First-principles data

Co(CO)2* → Co(CO)* + CO* on the Al/Co-terminated CoAl(110) surface with 13.2 preadsorbed Al atoms/nm² (slab cell with a surface area of 0.91 nm²) was studied in RPBE//rev-vdW-DF2, where its forward barrier E_a,fwd, referenced to the adsorbed reactant equals 0.73 eV, its reverse activation energy relative to the separately adsorbed products equals 0.85 eV and its ΔΔE_TS (covered − clean, each vs. gas phase) equals -0.60 eV.
Within r²SCAN molecular dynamics, one impact of a neutral 25 eV Ne atom on bare W(110) (incident along the normal, aimed at a point 0.1 Å from the highest W atom, on a line that passes 0.10 Å from W at the top and 1.48 Å from W 2.1 Å below the top, slab at 0 K, depths below the host's highest atom, negative above it) (remark: one trajectory, not a mean) is found to have a projectile depth after 0.8 fs of -3.77 angstrom, a projectile depth after 5 fs of -3.12 angstrom, a projectile depth after 9.3 fs of -2.47 angstrom, a projectile depth after 13.5 fs of -1.82 angstrom, a projectile depth after 19.1 fs of -1.27 angstrom and a projectile depth after 21.7 fs of -1.40 angstrom.
Dissolved Si in OsAl (Pm-3m) (rich limits set by the pure elements or spontaneous vacancies, ignoring other compounds) was studied in optB86b-vdW on r²SCAN geometries (remark: the same calculation in r2SCAN missed its lab check; this route is in doubt), where its equilibrium activation energy for diffusion by the Os vacancy mechanism, relative to its most stable site (Os-rich limit) equals 4.59 eV, its Os-rich equilibrium activation enthalpy of diffusion via V_Al, with its most stable site as the zero of energy equals 5.69 eV, its Al-rich equilibrium activation enthalpy of diffusion via V_Os, with its most stable site as the zero of energy equals 2.38 eV and its equilibrium activation energy for diffusion by the Al vacancy mechanism, relative to its most stable site (Al-rich limit) equals 6.43 eV.
Within optB88-vdW//rev-vdW-DF2, the reaction AlH3(N(CH3)3)* → AlH3* + N(CH3)3* on Al/Ni-terminated NiAl(110) precovered with 2.4 dmap per nm² (1.64 nm² cell, dmap: 1-dimethylamino-2-propoxide) (remark: the same calculation in rev-vdW-DF2 missed its lab check on clean surfaces' barriers; the layer has a lower arrangement that the search missed; the barrier may be far too high, as the path may not begin at the reactant's lowest pose; any barrier to entering the layer is left out) is found to have an apparent activation energy relative to the gas-phase reactant of -0.80 eV.
An O atom (neighbours Zn at 1.93 Å (which has 4 O), Zn at 1.97 Å (4 O), Zn at 1.98 Å (3 O), Zn at 2.01 Å (3 O); 1.94 Å from the defect) at an O vacancy with one H 4.2 Å away (charge -1; as H on metal; the missing O was bonded to 1 Ga and 3 Zn; the metals nearest to the vacant site are Zn at 1.4 Å, Zn at 1.4 Å, Zn at 1.6 Å, Zn at 3.4 Å and Zn at 3.4 Å) in amorphous In-Ga-Zn-O (In:Ga:Zn = 1:3:6) was studied in r²SCAN (remark: not checked against measurements; a learned potential made the glass; metals trap two of the electrons, and in HSE06 such forms are almost never as stable as charge +1; without the cell's charged background, about 0.2 eV higher per unit of positive charge; with the core hole its sign may differ), where its initial-state contribution to the O 1s binding energy shift from the average over O atoms in the defect-free film equals -0.80 eV and its change in the atom's initial-state O 1s binding energy on introducing the defect equals -0.90 eV.
the dissociation of adsorbed CH3CH2I into adsorbed CH3CHI and H on Br-precovered Mo(110) (5.3 Br atoms per nm²) (slab cell with a surface area of 1.12 nm²) was studied in harmonic transition-state theory on optB88-vdW//rev-vdW-DF2 (remark: the same calculation in rev-vdW-DF2 missed its lab check on clean surfaces' barriers; the layer rearranges into a higher form than its reference, and a lower one may exist; the path may rise further; any barrier to entering the layer is left out; only an estimate, as no saddle converged; further bonds break past the saddle), where its decadic logarithm of the reactive sticking coefficient at 300 °C in the absence of blocking by the layer equals -13.3.
A Zn atom (bonded to 4 O; 3.38 Å from the defect) at an O vacancy (charge 0; the missing O was bonded to 1 Ga and 3 Zn; nearest metals Ga at 1.4 Å, Zn at 1.6 Å, Zn at 2.2 Å, Zn at 2.3 Å and Zn at 3.2 Å) in amorphous gallium zinc oxide with an atomic Ga:Zn ratio of 1:2 was studied in r²SCAN (remark: such values missed their lab check; a learned potential made the glass), where its C_Q(⁶⁷Zn) equals 8.7 MHz and its quadrupole asymmetry parameter η equals 0.48.
Within r²SCAN, a Zn atom (neighbours O at 1.91, 1.95 and 2.09 Å; H at 1.68 Å; nearest metal In at 3.03 Å; 1.68 Å from the defect) at an O vacancy holding one H (charge 0; as H on metal; the missing O was bonded to 1 In, 1 Ga and 2 Zn; nearest metals Zn at 1.8 Å, Ga at 1.9 Å, Zn at 2.1 Å, In at 2.6 Å and Zn at 3.3 Å) in amorphous In-Ga-Zn-O (In:Ga:Zn = 4:2:3) (remark: a learned potential made the glass; it may ionize in a larger cell; this form is never the stable one in HSE06) is found to have an atomic s spin population ρ_s in the PAW sphere of 0.001 electrons, a spin-up minus spin-down p occupancy of the atom's PAW sphere of 0.007 electrons and a l = 2 spin population in the atom's PAW augmentation sphere of 0.005 electrons.
Within RPBE on r²SCAN+rVV10 geometries, a shorted capacitor of wurtzite Al0.67Sc0.33N (0001) between Ni(111) electrodes (8 cation planes thick, ordered alloy with zigzag chains of the rarer cation, fcc Ni strained to fit the film, abrupt single-domain model) (remark: the same calculation in r2SCAN+rVV10 missed its lab check; includes any change in the interface's bonding) is found to have a switching-induced shift of the electron injection barrier (P away from minus toward the electrode) of -0.10 eV.
Within TASK, an interface-adjacent H interstitial at the coherent In0.5Ga0.5As/InP(001) heterointerface (8.9 Å into the In0.5Ga0.5As layer from interface 1, coordination 1 As (q = +1) and 1 Ga (q = -1)) (remark: one site in one model; the same calculation in HSE06 missed its lab check) is found to have a Fermi level position above the In0.5Ga0.5As VBM where the stable charge state changes between +1 and -1 of 0.68 eV.
Within PBE0-D3(BJ) on r²SCAN+rVV10 geometries, the reaction Si-OH + H2S → Si-SH + H2O of one molecule with one Si-OH bond in amorphous SiO2 with one OH group to six Si (modelled as Si36O75H6) (at one 1.62 Å bond picked for a low product, with the attacked Si bonded to 4 O, and the leaving O to 1 H and 1 Si at an angle of 118° to the bond) (remark: the same calculation in r2SCAN+rVV10 missed its lab check on reaction energies; the glass is a bond-switching model) is found to have a reaction energy ΔE (from the isolated molecule and bare glass, byproduct released as gas, negative if favorable) of 0.40 eV.
The band of the O-H stretch of OH bonded to Hf and Si (one mode per cell) at the reacting site before the step O-HfCl(OH)2* + H2O → O-Hf(OH)3* + HCl (earlier: HfCl4 binds at O-H and loses Cl as HCl, then H2O replaces the grafted group's Cl with OH, releasing HCl (twice)) on low-cristobalite SiO2(101) (single-silanol coverage: 4.9 nm⁻²) (1.6 nm² per periodic cell) was studied in GGA-PBEsol, where its bond length averaged over the stretching bonds equals 0.983 angstrom.